First-principles data

According to r²SCAN, GaN, doped with 10^16 cm⁻³ Mg, grown at 1300 °C with anion share 1 and 10^0 bar of hydrogen (remark: hydrogen from H2 or its compound with the anion, whichever gives it the lower chemical potential) has an EF (T = 300 K) of 0.251 eV and an acceptor ionisation energy of 0.218 eV.